Simulation summary

| Crystal | Space group | Case | Theory | Calculated smallest direct gap [eV] | experiment |
|---|---|---|---|---|---|
| Zn$_2$SeTe | No. 156 | +3% biaxial strain in the (0001) plane | DFT-PBEsol | 0.471 | unstrained ZnSe0.5Te0.5 (alloy, F-43m): band gap = 2.3 eV |
| GeSnC2 | P-6m2 | - | PBE0 | 2.739 | - |
| K$_4$Cl$_3$Br | No. 166 | +3% biaxial strain in the (0001) plane, other dimensions held | DFT-HSE06 | 5.774 | - |
| In$_6$Ga$_2$Se$_5$S$_3$ | No. 6 | - | HSE06@PBE | 1.240 | - |
| CdZn3STe3 | Pm | +1% biaxial strain in the (001) plane | HSE06@PBE | 1.511 | - |
| LaYTa2O8 | C2 | -2.4% biaxial strain in the (100) plane | HSE06@PBE | 5.940 | - |
| GeSb2Te4 | - | sheet | PBE0@PBE | 1.386 | - |
| rubidium gold selenide RbAu$_3$Se$_2$ | No. 164 | - | GW (G0W0 from LDA) | 2.756 | - |
| scandium gallium aluminum oxide ScGa$_2$AlO$_6$ | No. 146 | +1.2% uniaxial strain along [0001] | DFT-PBE | 4.277 | - |
| rutile NiF2 | P42/mnm | -2.4% biaxial strain in the (001) plane | DFT-PBEsol | 1.206 | unstrained NiF2 (P42/mnm): band gap = 9.0 eV |
| GeSi$_5$N$_8$ | No. 82 | -0.75% uniaxial strain along [110] | HSE06@PBE | 5.506 | - |
| In3Al5N8 | P3m1 | - | DFT (LDA) | 0.419 | - |